CoSi2 (Fm-3m), free-standing 3.99 nm thick (111) film, 39 atomic layers, both faces Si-terminated and cut 0.77 Å above the next Co layer, 300 K, current along [10-1]
functional: PBEsol on rescaled r²SCAN geometries
remark: not checked against measurements
Sharvin conductance per unit width: 38.4 G₀/nm
area-normalized ballistic conductance: 0.746 ×10¹⁵ S/m²
(G_bal/A)/(G_bal/A)_bulk: 0.928
(σ/τ)/(σ/τ)_bulk at equal constant τ: 0.755